Simulation summary

Formula, Case, Method, Remark, ¹⁷O quadrupolar coupling constant C_Q [MHz]
low-density a-InGaZnO4 (ρ = 5.53 g/cm³), "O atom (bonded to 3 Ga; 2.80 Å from the defect) at an O vacancy (charge 0; the missing O was bonded to 2 Ga and 2 Zn; nearest metals Ga at 1.2 Å, Zn at 1.8 Å, Zn at 1.9 Å, Ga at 2.6 Å and Ga at 2.9 Å)", HSE06 on r2SCAN geometries, such values missed their lab check; a learned potential made the glass, 6.52